According to SG4, neutral Mg on the Zr site (Mg_Zr) in Mg2Zr3Pd3 (P63/mcm) (32-atom cell, from the pure elements) (remark: doubtful: it includes the strain energy of another functional's geometry) has a defect formation enthalpy ΔHf of 0.15 eV.

At the PET-OMat-S+D3(BJ) (machine-learned potential) level, a sheet of InSb3S6 (Cmc21) (2 layers) shows a cleavage energy of 0.62 J/m².

At the HISS+SOC level, W3Ti5Si8 (Pmm2) shows a D(E) averaged from about 0.4 eV below to about 0.4 eV above EF of 0.351 states/eV per atom.

At the PBEsol level, Hf4InGaN2 (P-6m2) shows an atomic volume of 15.8 Å3/atom.

At the rev-vdW-DF2 level, Pb2GeBr6 (P-31m) shows an E_f of -1.02 eV/atom.

According to PBEsol, NbMnRuAl (F-43m) has an atomic volume of 13.7 Å3/atom.

According to SevenNet-0 (machine-learned potential), the (100) surface of Mn2FeCo (I-4m2) (5.2 Å film) has a surface energy per unit area of 2.00 J/m².

At the PET-MAD-S 1.6+D3(BJ) (machine-learned potential) level, SrAg2TeS (Cmcm) shows an E_f of -0.89 eV/atom.

According to HSE06, a (110) slab of SrCa2Al (about 8 Å thick (on the ordered crystal's own axes), with Sc for the outermost Ca) has an electron work function of 3.07 eV.

At the LDA level, neutral Ge on the Au site (Ge_Au) (next to 11 Au and 1 Ge) in Au8Ge (I4/mmm) (27-atom cell) shows a D(E) averaged from about 0.4 eV below to about 0.4 eV above EF of 0.332 states/eV per atom.

At the r2SCAN level, Hf3FeN (Cmcm) shows a lattice parameter a of 3.219 Å, a lattice parameter b of 11.10 Å and a c-axis lattice parameter of 8.628 Å.

At the LDA level, a (0001) slab of Co3Zn2Ge2 (about 13 Å thick (on the ordered crystal's own axes), with Hg for the outermost Zn) shows an electron work function of 4.78 eV.

According to r2SCAN, Se replacing P (Se_P) (6-fold site) in Ca3Al2P4 (C2/c) (1 in 16) has an energy of substitution of 0.24 eV.

At the N12 level, Ga replacing Hg (Ga_Hg) (site 1 of 3) in CdHg6SeTe6 (Imm2) (1 in 12) (remark: doubtful: it includes the strain energy of another functional's geometry) shows an energy of substitution of 0.03 eV.

At the PBEsol level, IrCo4Al5 (P4/mmm) shows a D(E) averaged from about 0.2 eV below to about 0.2 eV above EF of 0.439 states/eV per atom.

According to PET-OMat-S (machine-learned potential), CuInSeS (Cc) has a K0 of 58 GPa.

At the MACE-MPA-0+D3(BJ) (machine-learned potential) level, Cs2SrMgBr6 (Fm-3m) shows a Voigt–Reuss–Hill shear modulus of 11.45 GPa, an E_VRH of 29.46 GPa, a C11 of 45.18 GPa, a C12 of 11.93 GPa, a C44 of 8.88 GPa and a νH of 0.287.

At the HSE06 level, a (10-10)-oriented surface of Sr6SiSn2 (P-62m) (14.9 Å film) shows a computed energy band gap of 0.00 eV.

At the r2SCAN level, the (110) surface of In4HgSe3 (Pmn21) (12.0 Å film) shows a surface energy per unit area of 0.33 J/m².

At the rVV10 level, BiSF (Pnma) (remark: doubtful) shows a hole effective mass (harmonic mean over directions) of 0.607 m₀.

At the SCAN level, Hf2CrIn (P4/mmm) shows a D(E) averaged from about 0.4 eV below to about 0.4 eV above EF of 0.639 states/eV per atom.

At the PBEsol level, a neutral missing Ti atom (v_Ti) (12-fold site) in Ti6CoS2 (P31m) (27-atom cell, from the pure elements) shows a defect formation enthalpy ΔHf of 2.15 eV.

At the HSE06 level, the (100) surface of Zn6S5Se (C2) (17.2 Å film) shows an ionisation energy of 6.60 eV.

According to PBEsol, Er replacing Ti (Er_Ti) in c-TiS2 (1 in 16) (remark: doubtful) has a net spin magnetization integrated over the cell of 3.156 μB and a largest on-site spin moment of 2.726 μB.